Simulation summary

formula  symmetry  method  shear elastic modulus [GPa]  E-modulus [GPa]  Poisson's coefficient ν  calculated density [g cm⁻³]  K [GPa]  universal anisotropy factor A_U  experiment
Ag₃BiF₇  Cm, No. 8  r2SCAN  11.3  31.7  0.40  6.42  41.4  1.8  -
Rb₂TiF₆ (rubidium hexafluorotitanate)  P6₃mc, No. 186  r2SCAN  12.1  31.1  0.29  3.69  24.6  0.01  Rb2TiF6 (P-3m1): density 3.6 g/cm³
MnCr₂F₈  I4̄2m, No. 121  r2SCAN+U  39.8  107  0.34  4.21  109  0.58  -
LaInBi₂  P4/mmm, No. 123  r2SCAN+rVV10  17.2  46.7  0.36  9.43  55.3  1.1  -
BaCa₂Ti₂O₇  I4/mmm, No. 139  r2SCAN  95.5  239  0.25  4.66  160  0.02  -
Zn₂Ni₁₁O₁₃  Immm, No. 71  r2SCAN+U  102  263  0.29  6.81  209  0.08  -
VNi₂Ir  I4̄m2, No. 119  r2SCAN  120  314  0.31  12.5  272  0.81  -
Ti4Mn3Ir  Pmmm  r2SCAN  79.7  203  0.27  8.29  149  0.19  -
FePtSb4  P2/m  r2SCAN  51.4  130  0.27  9.15  87.0  3.1  -
LaPtAgSn2  P4/nmm  r2SCAN  32.6  87.9  0.35  9.58  94.7  0.34  -
BaPtAuZn₂  I4mm, No. 107  r2SCAN  17.4  48.4  0.39  10  71.2  1.9  -
Tb2Al3Si2  C2/m  r2SCAN  71.5  171  0.19  5.66  92.5  0.19  -
Ta₅Nb₆Au  Immm, No. 71  r2SCAN  47.3  131  0.38  12.8  189  0.02  -
Y₃RhPd₂In₂Sn  Amm2, No. 38  r2SCAN  35.5  95.3  0.34  7.98  99.7  0.41  -
MnP3O9  Cc  r2SCAN+U  25.5  65.8  0.29  2.98  50.8  8.1  -
Ag₃SiF₇  Cm, No. 8  r2SCAN  10.2  28.2  0.39  5.65  33.9  4.0  -